Simulation summary

reaction Al(C2H5)2(Cp)* → Al(C2H5)2* + (Cp)* on Al-terminated Ni2Al3(10-11) | RPBE//rev-vdW-DF2 (remark: this method puts whole depositions too far uphill; an adsorbate's ring lies on the surface, and has nearly left its metal) | reaction energy at infinite separation of the adsorbed species -0.59 eV
Si(111), with one OH on each top Si atom, ordered monolayer of the silanetriol C10H7F17O3Si (O-H* + R-Si(OH)3 → O-Si(OH)2R* + H2O, R = 1H,1H,2H,2H-perfluorodecyl) | rev-vdW-DF2 (remark: this kind of calculation missed its lab check; the silanes aren't cross-linked) | packing density with the lowest energy per molecule among 2.23, 2.61 and 3.13 2.23 molecules/nm²
clean Ni(111), ordered monolayer of the phosphonic acid C12H27O3P (R-PO(OH)2 → RPO3* + H2, R = dodecyl), Γ = 3.85 molecules nm⁻², 1/cell | rev-vdW-DF2 | tail gauche bond count 0 per cell | average number of bonds formed with the substrate 3 per molecule | mean d(O_mol–Ni_surf) 1.90 Å
β-Si3N4 (0001) facet functionalized with OH at 6.0/nm² and NH at 6.0/nm², surface O atom (bonded to Si, and to Ta of the adsorbate; accepting an H bond from N; level with the adsorbate-free surface's top heavy atom) beside intact adsorbed TaCl5, surface coverage 0.67 nm⁻² | PBEsol ΔSCF on r2SCAN+rVV10 geometries (remark: its lab check passed, but had no case like this; the surface is metastable, as it has a lower form; a bond of the surface opens) | BE(O 1s) relative to E_vac of the surface prior to adsorption (single-line experimental calibration) 536.68 eV